ωB97M-V//r²SCAN+rVV10 gives the reaction [C2F3O2]* + Mo(CO)6 → [C2F3O2]Mo(CO)5* + CO at a full inhibitor layer of CF3COOH (bound by CF3COOH + OH* → C2O2F3* + H2O; 3.4 per nm²) on amorphous SiO₂ surface with an OH density of 4.1 nm⁻² (1.45 nm² cell) (remark: not checked against measurements; one patch of a glass that a learned potential made; the slab has a lower form) an adsorbed-product state energy with respect to the isolated reactants of 0.39 eV and a reaction energy from the separated reactants to the separated products of 0.53 eV.

r²SCAN+rVV10//rev-vdW-DF2 gives the reaction IrO(MeCp)* → Ir(MeCp)* + O* on Ir(111) (remark: this method puts whole depositions too far uphill) a surface reaction energy ΔE, each adsorbate in its own cell of -0.32 eV.

rev-vdW-DF2 gives COH(ads) → CO(ads) + H(ads) on Si-terminated IrSi(011) (axes b < a < c) (remark: not checked against measurements) a surface reaction energy ΔE, each adsorbate in its own cell of -1.03 eV.

HSE06-D3(BJ)//r²SCAN+rVV10 with a ωB97M-V cluster correction predicts that the reaction MoF5* + H2 → MoHF4* + HF on amorphous Si₃N₄ slab with NH₂ and NH densities of 4.3 and 4.3 nm⁻² bearing the N-MoF₅* species left when MoF₆ reacts with N-H* and gives off HF (1.16 nm² cell) (remark: not checked against measurements; its edge-sharing tetrahedra may be unusually reactive; one patch of a glass that a learned potential made; the precursor's own reaction is doubtful; the slab has a lower form) has an adsorbed-product state energy with respect to the isolated reactants of 0.47 eV, a reaction energy from the separated reactants to the separated products of 1.10 eV and a byproduct desorption energy, E_des of 0.64 eV.

r²SCAN+rVV10//rev-vdW-DF2 predicts that the reaction Al(CH3CH(CH2)CH3)3* + ScCp2Cl* → Al(CH3CH(CH2)CH3)3Cl* + ScCp2* on Al/Sc-terminated Al3Sc(111) (remark: this method puts whole depositions too far uphill) has a surface reaction energy ΔE, each adsorbate in its own cell of 0.46 eV.

r²SCAN+rVV10//rev-vdW-DF2 predicts that CCO(ads) → CO(ads) + C(ads) on Ru(101̄5) (remark: not checked against measurements) has a surface reaction energy ΔE, each adsorbate in its own cell of -0.55 eV.

r²SCAN+rVV10 gives the reaction Cl* + H* → HCl(g) (recombinative desorption) at neighbouring atoms of two dimers in one row (Si-Cl and Si-H) on otherwise H-covered Si(001)-2×1, with one C atom as the first atom's partner in its dimer (2.36 nm² cell) (remark: not checked against measurements; a state with two lone dangling bonds may have a lower, spin-polarized form) a ΔE_rxn (separated products) of 3.32 eV, a surface reaction energy excluding product desorption of 3.16 eV and an E_des (product) of 0.15 eV.

r²SCAN+rVV10 predicts that the etch step (*Si)SiCl3 + HCl(g) → *SiH + SiCl4(g) (HCl breaking the last Si-Si back bond; once the site has reacted with 2 HCl) on Si(111):H with one H per top Si (1.15 nm² cell) (remark: not checked against measurements; other bonds change too; the product probably lies well above its usual form) has a reaction energy from the separated reactants to the separated products of -0.52 eV.

rev-vdW-DF2//r²SCAN+rVV10 gives the etch step *NbCl3 + *Cl → NbCl4(g) (the Nb is an adatom, and takes Cl from the terrace) on Nb(110) with 4.9 Cl per nm² on its terrace (1.23 nm² cell) (remark: not checked against measurements; the open-shell product is less sure) a reaction energy including product desorption of 4.89 eV, a reaction energy of the product desorption step of 4.53 eV and an E_des (from the most stable adsorbed form found) of 4.90 eV.

HSE06-D3(BJ)//r²SCAN+rVV10 gives the reaction O-H* + MoO2Cl2 → O-MoOCl2(OH)* on amorphous HfO₂ surface with an OH density of 6.7 nm⁻² (1.19 nm² cell) (remark: not checked against measurements; one patch of a glass that a learned potential made) an adsorbed-product state energy with respect to the isolated reactants of -1.71 eV.

r²SCAN+rVV10 predicts that the reaction O-H* + ZrCp(NMe2)3 → O-Zr(C5H5)(NMe2)2* + HNMe2 (first ligand exchange) on hydroxylated wurtzite ZnO(0001), with 5.6 bridging OH per nm² (1.08 nm² cell) (remark: not checked against measurements; other bonds change too; the polar slab has an unscreened field) has a reaction energy from separated reactants to separated products of -2.25 eV, a reaction energy excluding product desorption (separated reactants to adsorbed products) of -2.70 eV and an E_des (product) of 0.45 eV.

rev-vdW-DF2 gives the reaction SiF* + H* → HF* + Si* on Si-terminated MnP-type RhSi(011) (axes b < a < c) (remark: not checked against measurements) a surface reaction energy ΔE, each adsorbate in its own cell of 1.26 eV.

RPBE//rev-vdW-DF2 gives the surface reaction COH_ads → OH_ads + C_ads at the Ni/Si-terminated (111) surface of NiSi (remark: not checked against measurements; the surface itself rearranges) a surface reaction energy ΔE, each adsorbate in its own cell of -1.43 eV.

rev-vdW-DF2//r²SCAN+rVV10 predicts that the ligand transfer F* + SiCl2(CH3)2 → Cl* + SiFCl(CH3)2, which hands Cl to a top Zr atom (originally bonded to 5 F and 3 O) on ZrO₂(1̄11) (monoclinic, fluorinated surface, 18.0 F/nm²) (1.33 nm² cell) (remark: not checked against measurements; the product has a lower form; the starting site has a lower form; the surface is metastable, as it has a lower form) has a reaction energy from the separated reactants to the separated products of 0.76 eV and a reaction energy of the product desorption step of 1.04 eV.

r²SCAN+rVV10//rev-vdW-DF2 predicts that H atom transfer from adsorbed CH₃NCH₂ to the Si-terminated (112) surface of tetragonal WSi₂, leaving CH₂NCH₂* (remark: not checked against measurements; the surface itself rearranges) has a surface reaction energy ΔE, each adsorbate in its own cell of -0.69 eV.

HSE06-D3(BJ)//r²SCAN+rVV10 predicts that the reaction Ge-H* + Ge2H6 → Ge-GeH3* + GeH4 on Si0.5Ge0.5(100)-(2×1), with one H on each dimer atom (1.22 nm² cell) (remark: not checked against measurements; one random arrangement of the alloy) has an adsorbed-product state energy with respect to the isolated reactants of -0.64 eV, a reaction energy from the separated reactants to the separated products of -0.38 eV and a byproduct desorption energy, E_des of 0.26 eV.